[MoO3(C2H4NO2)(C2H5NO2)]⁻(aq) (octahedral, singlet, ligand bound by 1 amine N and 2 carboxyl O, protonated at amine N; ligand, in any protonation state: glycinate) was studied in B3LYP-D4/C-PCM with 12 explicit outer waters, where its mean molybdenum–carboxyl oxygen bond length equals 2.281 Å, its ⟨r(Mo–N_amine)⟩ equals 2.320 Å, its average Mo–O distance to the oxo ligands equals 1.747 Å, its nHB donated to outer-shell waters equals 3 and its number of H-bonds accepted by the solute from the outer waters equals 8.
Within B3LYP-D4/C-PCM with 12 explicit outer waters, [MoO2(C2HO4)2(H2O)2] (solvent: water) (octahedral, singlet, ligand bound by 2 carboxyl O, protonated at carboxyl O ×2; ligand, in any protonation state: oxalate) (remark: a species often fell apart among outer waters) is found to have a mean molybdenum–carboxyl oxygen bond length of 1.996 Å, an average Mo–O distance to the oxo ligands of 1.695 Å, an average molybdenum–water bond length of 2.262 Å, a nHB donated to outer-shell waters of 5 and a number of H-bonds accepted by the solute from the outer waters of 5.